Calculated properties

At the PBEsol level, the band of the Si-O stretch of OH bonded to Si (mixed with the motion of the slab's own bonds; bend of OH bonded to Si; 5 modes per cell) at the reacting site before the step O-Hf(C5H5)(OH)2* + H2O → O-Hf(OH)3* + CpH (earlier: HfCp(NMe2)3 binds at O-H and loses NMe2 as HNMe2, then H2O replaces the grafted group's NMe2 with OH, releasing HNMe2 (twice)) on hydroxylated α-cristobalite SiO₂(101) (single silanols, 4.9 OH/nm²) (1.6 nm² cell) (remark: not checked against measurements) shows a surface-normal component of the infrared intensity per cell of 180 km/mol.
At the r2SCAN+rVV10 level, the band of the antisymmetric deformation of CH3 bonded to Si (2 modes per cell) at the reacting site after the step SiH3CH3(g) → SiH3* + CH3* (at the two atoms of one dimer (bare Si and bare Ge)) on (2×1) Si(001) with H termination everywhere else (2.4 nm² cell) (remark: not checked against measurements; the product may have lower forms) shows a surface-normal component of the infrared intensity per cell of 0.9 km/mol.